Simulation summary

w-BN(10-10) surface [P63mc, #186], film 8.8 angstroms in thickness / DFT (LDA) / valence band maximum below the vacuum level 6.7 eV
GaIn2PAs2(11-20) surface [P3m1, #156], film 8.4 angstroms in thickness / hybrid DFT (HSE06) / valence band maximum below the vacuum level 5.4 eV
TiK2F6(10-10) surface [P-3m1, #164], film 14.8 angstroms in thickness / DFT-PBEsol / valence band maximum below the vacuum level 7.4 eV
SnGeSi [C2/m], (100) surface, 12.4 Å film, hydrogen-capped / HSEsol / valence band maximum below the vacuum level 4.8 eV